How well do first-principles methods describe Zn4P6N12Te (I-43m)?

### Density
| source | value | notes |
|---|---|---|
| r2SCAN meta-GGA | 4.32 g/cm³ | calculated |
| expt. | 4.32 g/cm³ | cubic, from X-ray cell |